DFT results

HSE06 hybrid DFT gives the oxygen vacancy after H addition in the near-interface region of Al2O3 (amorphous) on In2O3(001) (bixbyite) (2.4 Å into the bixbyite In2O3 from interface 1) (remark: one site in one model; the passivant doesn't stay bonded at the defect; its depth differs with its charge; this method missed its lab check) a position of the +3/+1 defect level above the bixbyite In2O3 valence band maximum of 2.48 eV.